Computed values

HSE06@PBE gives marcasite-type osmium diantimonide (-2% uniaxial strain along [100]) a computed smallest direct gap of 1.385 eV.

DFT (PBE) gives ZrTi3O8 in C222 (+1.5% biaxial strain in the (010) plane) a computed smallest direct gap of 2.162 eV.